planar-constrained hexagonal h-AlN with 25% of the cations replaced by Sc (in-plane lattice fixed to that of wurtzite (0001) at -2% biaxial strain, one Al₃₆Sc₁₂N₄₈ special quasirandom structure) was studied in r2SCAN+rVV10, where its volume per cation site equals 19.70 Å³, its c/a ratio equals 1.448 and its mean in-plane stress (positive if tensile) equals -42.9 GPa.
Within CCSD(T)//PBE0-D3(BJ), the gas-phase reaction Si(OMe)4 + H2O → Si(OH)(OMe)3 + MeOH (remark: not checked against measurements; the barrier from the reactants' complex may be much higher) is found to have an activation enthalpy at 298 K (one step, from separated reactants) of 93.0 kJ/mol.